First-principles data

compound  symmetry  case  theory  remark  result
InGaZnO4  P2/m  (Li_Zn + N_O) complex, row-ordered Ga/Zn, q = -1, S = 1/2, O site coordinated by 2 Ga and 2 Zn (mean distance 2.03 Å), approximately Cs symmetry  DD-PBE0 on HSE06 geometries  -  net spin magnetization summed over all Ga sites -0.01 electrons; net spin magnetization summed over all In sites 0.00 electrons; net spin magnetization summed over all Li sites 0.01 electrons; net spin magnetization summed over all N sites 0.88 electrons; net spin magnetization summed over all O sites 0.12 electrons; net spin magnetization summed over all Zn sites 0.00 electrons
beta-Ga2O3  C2/m  Mg_Ga, q = 0, S = 1/2, 6-fold coordinated Ga site with a mean O–Ga distance of 2.00 Å, approximate C1 symmetry  DD-PBE0 on HSE06 geometries  -  net spin magnetization summed over all Ga sites -0.01 electrons; net spin magnetization summed over all Mg sites 0.00 electrons; net spin magnetization summed over all O sites 1.02 electrons
wurtzite GaN  P6_3mc  Ti_i, q = +1, S = 3/2, approximately C_3v symmetry  DD-PBE0 on HSE06 geometries  the ground state is unsure  net spin magnetization summed over all Ga sites 0.46 electrons; net spin magnetization summed over all N sites 0.63 electrons; net spin magnetization summed over all Ti sites 1.91 electrons
Si-I  -  (Ga_Si + Ga_Si) complex, q = -1, S = 1/2, approximately D_3d symmetry  r2SCAN on HSE06 geometries  -  net spin magnetization summed over all Ga sites 0.47 electrons; net spin magnetization summed over all Si sites 0.53 electrons
zinc-blende GaP  -  V_P, q = 0, S = 1/2, approximate Cs symmetry  PBEsol on HSE06 geometries  this charge is never the stable one  net spin magnetization summed over all Ga sites 0.61 electrons; net spin magnetization summed over all P sites 0.39 electrons